## Ta5Mn4Co [P4/mmm, No. 123]
r2SCAN results
DOS near E_F (about ±0.2 eV): 0.276 states/eV per atom
electron spin polarization in an energy window around E_F: 31.13 %
largest local magnetic moment (spin contribution): 1.564 μB

## Hg3Zn2S5 [I-4m2, No. 119], +1% uniaxial strain along [001]
MS0 results
theoretical lowest direct band-gap energy E_dir: 0.547 eV

## Cu10AlIn [P-62m, No. 189], +1% biaxial strain in the (0001) plane
PBEsol results
mean atomic volume: 12.5 Å³ per atom

## Mg2ZnBN3 [P63/mmc, No. 194]
PBEsol results
elastic modulus C33: 252.6 GPa
elastic modulus C44: 21.96 GPa
ν_H: 0.348
polycrystalline longitudinal sound velocity: 7.191 km s⁻¹
aggregate shear-wave velocity V_S: 3.472 km s⁻¹
Debye temperature from elastic constants: 506.5 K